Calculated properties

crystal	space group	system	method	remark	result
otherwise H-passivated Ge(001)-2×1 surface	-	reaction Si2H5* + H* → SiH2* + SiH4(g) (elimination from an adsorbed fragment; the group's SiH3 leaves with the other site's H, and its Si atom bonds to that site) at neighbouring atoms of two dimers in one row (Ge-Si2H5 and Ge-H), in-plane supercell area 2.56 nm²	RPBE//r2SCAN+rVV10	not checked against measurements	overall reaction energy, products separated 0.69 eV; reaction energy ΔE before by-product desorption, products adsorbed 0.85 eV; desorption energy of the gaseous product -0.16 eV
P_Se-substituted γ-InSe (R3m) at an P fraction of 2% on the Se site, 3.4×10²⁰ cm⁻³	-	bulk layered crystal, periodic array of neutral dopants, site beside 3 In (in its layer's lower half, along z), at the undoped r2SCAN+rVV10 lattice, site symmetry 3m	r2SCAN+rVV10	not checked against measurements; another form is close in energy, and other methods may prefer it	average P nearest-neighbor distance 2.512 Å; P offset from the regular lattice position 0.06 Å; mean bond distance between the atom to be replaced and its first neighbours in the perfect host crystal 2.645 Å; mean normal strain (ε_xx + ε_yy + ε_zz)/3 on freeing the cell -0.154 %; (c − c₀)/c₀ expected on cell optimisation -0.799 %; lattice strain ε_⊥c for an unconstrained cell 0.169 %
amorphous mixed oxide of indium, gallium and zinc in the atomic proportions 4:1:1	-	nearest metal to an H on metal at an O vacancy holding one H (charge +1)	r²SCAN	such values missed their lab check, which had only other elements; a learned potential made the glass; some sites include a lasting rearrangement of the glass	site-averaged magnitude of C_Q for ¹¹⁵In (14 sites with In in that position) 224 MHz; minimum magnitude of the ¹¹⁵In quadrupolar coupling constant C_Q over 14 In sites 66 MHz; largest ¹¹⁵In NMR quadrupolar coupling magnitude C_Q among 14 sites where the atom in question is indium 388 MHz; 1σ spread in the magnitude of C_Q(¹¹⁵In) across 14 In sites 96 MHz; average of abs(C_Q) for indium-115 over the 6 sites where it is bound to 4 O and 1 H 289 MHz; average of abs(C_Q) for indium-115 over the 8 sites where it is bound to 5 O and 1 H 175 MHz
3-atom Fe cluster on β-Si3N4(10-10) with 4.5 NH2 and 4.5 NH per nm²	-	minimum-energy configuration found, non-reacted with the surface	r2SCAN+rVV10	this method missed its lab check; may include a change of the surface itself; rests on an intact structure that is metastable against reacting with the surface	binding energy per atom relative to isolated adatoms (positive = bound) 0.98 eV; E/atom above the bulk metal 2.64 eV; energy released per atom on forming the adsorbed cluster from free gas-phase atoms (positive if exothermic) 2.25 eV
F-terminated Si(100)-(2×1) (one F per dimer atom)	-	etch step (*Si)2(*SiF)Si• + SF4(g) → (*Si)2(*SiF)SiF + SF3(g) (the dangling bond taking F from SF4), A_cell = 1.18 nm²	r2SCAN+rVV10	-	Si-F distance at the transition state (a bond that the reaction forms) 2.05 Å; fluorine–sulfur separation in the transition state for the bond that breaks 1.96 Å; lower limit on the imaginary-mode frequency ν_i at the saddle point 242 cm-1
Cu	Fm-3m	cobalt as a solute on the (100) face, on unreconstructed stepped (9 -1 1) with 11.4 Å terraces and step edges parallel to [011], one Co every 7.6 Å along the step direction	RPBE on rescaled PBEsol geometries	the same calculation in r2SCAN+rVV10 missed its lab check	energetic preference for the best step site over the best terrace site (positive for accumulation at steps) 0.09 eV; ΔE_step per unit step length (Co, terrace → step) -11 meV/Å; log₁₀ of the step/terrace Boltzmann population ratio per site at 25 °C (lowest-energy site of each, dilute limit) 1.5; log₁₀ of the step/terrace Boltzmann population ratio per site at 200 °C (lowest-energy site of each, dilute limit) 1.0; log₁₀ of the step/terrace Boltzmann population ratio per site at 400 °C (lowest-energy site of each, dilute limit) 0.7
amorphous Ga-Zn oxide (Ga:Zn = 5:1)	-	O atom (bonded to 3 Ga; 3.94 Å from the defect) at an O vacancy holding two H (charge 0; as two H on metals; the missing O was bonded to 3 Ga; nearest metals Ga at 1.7 Å, Ga at 1.9 Å, Ga at 2.0 Å, Ga at 3.2 Å and Zn at 3.2 Å)	HSE06 on r2SCAN geometries	such values missed their lab check; a learned potential made the glass; includes a lasting rearrangement of the glass	¹⁷O NMR quadrupolar coupling parameter C_Q 4.91 MHz
monoclinic ZrO2	-	pair made of the O vacancy and a Ti atom occupying a Zr lattice site, charge +2, on the O site with 3 Zr at 2.05 to 2.16 Å, atom: O with 1 Ti at 1.91 Å and 3 Zr at 2.17 to 2.33 Å, 1.9 Å from the defect	HSE06 ΔSCF on r2SCAN geometries	such values missed their lab check	O 1s core-level shift relative to the same site in the perfect crystal 0.68 eV; O 1s core-level binding energy shift relative to the average over O sites in the perfect crystal 0.93 eV
zinc-blende GaP	F-43m	Ga on P's site, charge 0, spin 1, about C3v symmetry, nucleus: Ga with 3 P at 2.33 to 2.36 Å and 1 Ga at 2.50 Å, 2.5 Å from the atom with the most spin, mean of 3 alike	HSE	the ground state is unsure; the isotropic part lacks core polarization	principal value of A(⁶⁹Ga) closest to zero 148 MHz; ⁶⁹Ga A-tensor eigenvalue of intermediate magnitude 149 MHz; ⁶⁹Ga A-tensor eigenvalue of largest magnitude 247 MHz
Nb at the Rh(111)/α-Al2O3(0001) coincidence interface with Al-terminated α-Al2O3	-	ground-state solute site, one solute per 0.75 nm² of interface, lattice-matched at 3:1 surface cells with a 30° twist, Al2O3 strained by -2.2% and -2.2%	r²SCAN	an idealized interface, with no sites tried inside the Al2O3; a lower structure may exist; the host has moments that may be an artifact	nearest Rh neighbour distance from the Nb solute 2.64 Å; volume of the Voronoi polyhedron around the Nb solute 13.6 Å³
clean Ta(110)	-	reaction SiCl4 → SiCl3* + Cl* (dissociative adsorption), in-plane supercell area 1.23 nm²	r2SCAN+rVV10	not checked against measurements	adsorption energy prior to reaction, negative for binding -0.51 eV
gaseous SO(OH)	-	name: hydroxooxosulfur	binary-encounter-Bethe (BEB) theory on G0W0 levels//ωB97X-D3(BJ)	this method missed its lab check	maximum total electron-impact ionization cross section 6.57 Å²
Zn2SiO4 (amorphous)	-	reaction Si-O + CH3OH → Si-OCH3 + H-O of one molecule with one Si-O bond, for cleavage of one typical Si–O bond of length 1.65 Å, Si center bound to 4 O, departing O bound to 1 Si and 2 Zn, angles at O of 90° and 161° to the bond	transition-state theory on r2SCAN+rVV10	not checked against measurements; a learned potential made the glass; other bonds change too; the search is unsure in glasses with a metal; includes the molecule's move from another atom, where it may react more easily; the attacked bond doesn't fully break; no tunnelling or back reaction	log10 of the rate constant in s⁻¹ from the pre-reaction complex at 400 °C 6.7; log10 of the rate constant in s⁻¹ from the pre-reaction complex at 900 °C 9.5
single V atom on unsupported 1H-phase MoTe2 monolayer with one substitutional O at an upper-face Te site	-	at the site where it settles coming from above, 63 atoms per repeat unit of the sheet	HSE06+rVV10 on r2SCAN+rVV10 geometries	-	ε_HOMO relative to E_vac on the atom's side -4.37 eV; LUMO energy relative to the vacuum level on the atom's side -3.71 eV
monoclinic HfO2	P21/c	pair made of a H interstitial and the Hf vacancy, total magnetization (μB): 1 for q = -2, 0 for q = -3	HISS	one charge is never the lowest (negative U); such values missed their lab check	reorganization energy in charge state -2, from the optimized geometry of charge state -3 1.56 eV; Huang-Rhys parameter for charge state -2, from the relaxed geometry of charge state -3 41; effective vibrational energy ħΩ of the charge -2 state along the -2/-3 configuration coordinate 34 meV; reorganization energy in charge state -3, from the optimized geometry of charge state -2 1.77 eV; Huang-Rhys parameter for charge state -3, from the relaxed geometry of charge state -2 45; effective vibrational energy ħΩ of the charge -3 state along the -2/-3 configuration coordinate 36 meV
Bi(H2PO4)2(H2O)4⁺ (aq)	-	distorted pentagonal pyramidal, singlet, ligand bound by 2 phosphoryl O, protonated at phosphoryl O ×4; ligand, in any protonation state: phosphate	B3LYP-D4/C-PCM with no outer waters	-	highest harmonic frequency 3820 cm-1
As vacancy near the HfO2/Ga-terminated GaAs(001) interface	-	1.8 Å into the GaAs from interface 1, the upper cation-terminated (001) face of GaAs against HfO2, at a site bonded to 4 Ga, Fermi level at the VBM of GaAs, against grey As	HISS	one site in one model; the defect moves or rebonds away from this site; not checked against measurements	formation energy (q = -4) 9.79 eV
clean Ru(0001)	-	band of the bend of SiH bonded to three Ru (mixed with the wag of H bonded to Ru and Si; antisymmetric stretch of H bonded to Ru and Si; the 3rd highest in wavenumber of 3 such; one mode per cell) at the reacting site before the step Cl* + SiH3* → SiH3Cl (earlier: SiH3Cl dissociates at its bond to Cl), 1.0 nm² per periodic cell	r2SCAN+rVV10	-	share of the assigned vibration in the band 52 %
elementary reaction MoF6(ads) + SiCl3(ads) → MoF5(ads) + SiCl3F(ads) on Si-terminated hex-MoSi2(10-11)	-	-	rev-vdW-DF2	this method missed its lab check; the surface itself rearranges; only an estimate, as no saddle converged; further bonds break past the saddle	E_a relative to separately adsorbed reactants 1.00 eV
an O vacancy in amorphous InGaZnO4 of low density (5.53 g/cm³)	-	168-atom sample no. 3	HSE06 (relaxed in HSE06) + transition-state theory with r2SCAN prefactors	a learned potential made the glass; not checked against measurements; corrected for the glass's own relaxation	lg(D / cm² s⁻¹) at 100 °C for q = +2 -17.9; lg(D / cm² s⁻¹) at 200 °C for q = +2 -14.4; lg(D / cm² s⁻¹) at 300 °C for q = +2 -12.2; lg(D / cm² s⁻¹) at 400 °C for q = +2 -10.6
amorphous mixed oxide of indium, gallium and zinc in the atomic proportions 5:1:3	-	O atom (bonded to 4 In at 2.09 to 2.29 Å) (the higher in coupling of 2 such), pristine structure from quench run 6	r2SCAN with semicore states	such values missed their lab check; a learned potential made the glass	¹⁷O NMR quadrupolar coupling parameter C_Q 2.34 MHz
zircon-type HfSiO4	-	Ti atom occupying a Hf lattice site, total magnetization (μB): 0 for q = 0, 1 for q = -1	r²SCAN	such energies were too low in their lab check	photon energy of vertical emission on electron capture at charge 0, if radiative 1.72 eV; optical ionization energy (vertical) for electron detrapping from charge -1 3.45 eV; vertical luminescence energy for valence-band hole capture, initial defect charge -1 2.54 eV; vertical photoionization energy for hole emission from charge state 0 4.27 eV
bixbyite Y2O3	-	pair made of the O vacancy and a Ge atom occupying an Y lattice site, charge +3, on the Y site with 6 O at 2.25 to 2.33 Å, atom: O with 1 Ge at 1.81 Å and 3 Y at 2.37 to 2.72 Å, 1.8 Å from the defect	r²SCAN	-	QTAIM atomic charge of O in the ground state -1.40 e; defect-induced change in the Bader charge on oxygen 0.07 e
CpH adsorbed on Al-terminated D023-ZrAl3(110)	-	-	detailed balance with unit sticking on rev-vdW-DF2	this method missed its lab check on binding energies	log10 of the thermal desorption rate constant k_des in s⁻¹ at 200 °C 5.3; log10 of the thermal desorption rate constant k_des in s⁻¹ at 300 °C 7.4; log10 of the thermal desorption rate constant k_des in s⁻¹ at 400 °C 8.8
clean W(110)	-	N atom (in NH2; bonded to 2 H, and to 2 W of the surface; one of 2 alike) of the adsorbed product of the step N2H4 → NH2* + NH2* (N2H4 dissociates at its N-N bond), adsorbate coverage of 0.88 per nm²	RPBE ΔSCF on r2SCAN+rVV10 geometries	not checked against measurements; the product may have lower forms	E_B(N 1s) + Φ(adsorbate-free surface) − E_B(N 1s, N bonded to 2 H and N in N2H4 gas) -2.93 eV
amorphous In-Zn mixed oxide with a molar In-to-Zn ratio of 1:3	-	O atom (bonded to 4 Zn; 4.00 Å from the defect) at interstitial H (charge +1; as a hydroxyl; nearest metals Zn at 2.3 Å, Zn at 2.4 Å, In at 2.7 Å, Zn at 2.9 Å and Zn at 3.2 Å)	HSE06 on r2SCAN geometries	such values missed their lab check; a learned potential made the glass; includes a lasting rearrangement of the glass	¹⁷O NMR quadrupolar coupling parameter C_Q -1.82 MHz
a-Ga2O3	-	O atom (bonded to 3 Ga; 2.86 Å from the defect) at an O vacancy holding one H (charge +1; as H on metal; the missing O was bonded to 3 Ga; nearest metals Ga at 1.6 Å, Ga at 2.8 Å, Ga at 3.0 Å, Ga at 3.1 Å and Ga at 3.3 Å)	r²SCAN	not checked against measurements; a learned potential made the glass; without the cell's charged background, about 0.2 eV higher per unit of positive charge; with the core hole its sign may differ	initial-state oxygen 1s core-electron binding energy minus its mean value in the film without defects 0.57 eV; defect-induced initial-state shift in the O 1s binding energy of the same atom 0.40 eV
gas-phase reaction B(CH3)3 + CH3CH2OH → B(CH3)2(OCH2CH3) + CH4	-	-	ωB97M-V//ωB97X-D3(BJ)	this method missed its lab check on activation energies	ΔH‡(298 K) relative to separated reactants on the singlet surface 76.9 kJ mol⁻¹
β-ZrF4(100) + 1 ZrF4 unit	-	reaction Zr* + F* + Hdmae(g) → Zr(dmae)* + HF(g) (dmae = 2-dimethylaminoethoxide) at the added Zr atom (originally bonded to 6 F), 1.54 nm² slab cell	RPBE//r2SCAN+rVV10	not checked against measurements	reaction energy of ligand uptake -0.38 eV
amorphous In-Ga mixed oxide with a molar In-to-Ga ratio of 1:5	-	Ga atom (bonded to 4 O; to 5 O without the defect; 3.56 Å from the defect) at an O vacancy (charge 0; the missing O was bonded to 1 In and 2 Ga; nearest metals In at 1.4 Å, Ga at 1.5 Å, Ga at 2.5 Å, In at 3.4 Å and Ga at 3.6 Å)	r²SCAN	such values missed their lab check; a learned potential made the glass; the sign means little, as η is near 1	C_Q(⁷¹Ga) 11.8 MHz; quadrupolar asymmetry 0.97
3C-SiC	F-43m	Cu on Si's site, charge -1, 2 unpaired electrons, no free-carrier scattering	PBEsol (partly with r2SCAN force constants) + T-matrix and Boltzmann transport	the same calculation in r2SCAN missed its lab check on dopants that give free carriers; the defect's scattering is probably a little low; leaves out scattering by the defect's spin or reorientation; may not be converged in the phonon mesh; rough, as its electronic state depends on the k-points; sensitive to a small gap between the defect's levels	κ_L at 300 K with 1 × 10¹⁷ defects/cm³ 474 W/(m K); κ_lat(300 K) at a defect concentration of 1×10¹⁸ cm⁻³ 423 W/(m K); k_L (300 K, defect conc. 1e19 cm⁻³) 279 W/(m K); lattice thermal conductivity at 300 K for a defect concentration of 1 × 10²⁰ cm⁻³ 106 W/(m K)
AlMo3	Pm-3n	Cr3Si-type crystal, [110] shear loading on (001), cell otherwise free to relax	GGA-PBEsol	not checked against measurements	engineering shear strain γ at the ideal shear strength 31.5 %